Computed values

gallium mononitride (GaN) [P63mc, #186], ordered alloy with Mg substituting for 1 of 8 Ga atoms, WZ structure, P3m1 Ga7MgN8 cell, charge state q = 0 by r²SCAN -> mean lattice constant a (of the host's cell) 3.204 Å, mean lattice constant c (of the host's cell) 5.218 Å
titanium(III) nitride (TiN) [Fm-3m, #225], ordered alloy with Hf substituting for 1 of 8 Ti atoms, neutral Ti7HfN8 cell of symmetry Fm-3m by PBEsol -> mean lattice constant a (of the host's cell) 4.249 Å